{"formula": "CuCl2", "sg": "Pnnm", "xc": "LDA+U, by the generalised Bloch theorem", "spin-spiral stabilisation energy relative to the most stable collinear order (generalised Bloch theorem) [meV per magnetic atom]": 1.3, "real-space period of the spiral magnetic order using the generalised Bloch theorem [Å]": 15.0}